[DFT-PBEsol] orthorhombic Ca1 Co1 Ga4 (space group Pmma, #51), (001) surface, 20.3 Å film: surface formation energy = 1.05 J/m^2
[DFT-r2SCAN] orthorhombic Ag2 Ge1 Hg1 S2 Te2 (space group Fmm2, #42), neutral Hg vacancy defect, 32-atom cell, from the pure elements: defect formation energy = 0.84 eV
[DFT-HSE06] rhombohedral Al1 In6 P7 (space group R3m, #160), Pb substitutional on In (site 2 of 6), 1 in 18 (remark: doubtful): net spin magnetization integrated over the cell = 0.500 μ_B, highest spin magnetic moment among all atomic sites = 0.058 μ_B
[DFT-PBEsol] rock-salt cadmium sulfide (space group Fm-3m, #225), C substitutional on S, 1 in 16 (remark: doubtful: the moment doesn't fit the electron count, so bands are partly filled on this k-mesh): net spin magnetization integrated over the cell = 1.157 μ_B, highest spin magnetic moment among all atomic sites = 0.504 μ_B